Calculations on RbCo2Se2 (I4/mmm) with MS-PBEl (remark: doubtful: it relaxed to a cell whose proportions differ from the given one's by over 8%) yield a computed VBM–CBM gap of 0.00 eV.

With rev-vdW-DF2, we obtain for W3TiS6Te2 (Imm2) a computed VBM–CBM gap of 0.00 eV.

With PBEsol+DMFT, we obtain for BaTi2AlO6 (Cm) (-1% uniaxial strain along [001]) a computed VBM–CBM gap of 1.06 eV.

Calculations on MnRu3Ga4 (P4/mmm) (constrained to the MnFe3Ga4 lattice) with AM05 yield a computed VBM–CBM gap of 0.00 eV.

With DFT (PBEsol), we obtain for TaW2Sn (Ama2) a computed VBM–CBM gap of 0.00 eV.

With vdW-DF-C09, we obtain for MoWPt4 (C2/m) (+0.8% biaxial strain in the (100) plane) a computed VBM–CBM gap of 0.00 eV.

With HSE03, we obtain for Ti2Zr2S7Se (P3m1) (on the lattice of Hf2Zr2S7Se) a computed VBM–CBM gap of 0.73 eV.

With DFT (PBEsol), we obtain for Y5Rh2O12 (C2/m) a computed VBM–CBM gap of 0.00 eV.

With DFT-LDA, we obtain for TiTa2VS8 (P2/m) a computed VBM–CBM gap of 0.00 eV.

Calculations on BiAs3Te6 (P21/m) with HSEsol yield a computed VBM–CBM gap of 0.65 eV.

Calculations on Pd5Ag2Cu2Sn3 (Imm2) (uniaxial [001] strain of +1.2%) with HSE06 hybrid DFT yield a computed VBM–CBM gap of 0.00 eV.

With DD-PBE0, we obtain for Mg3Al2P4 (C2/c) a computed VBM–CBM gap of 1.87 eV.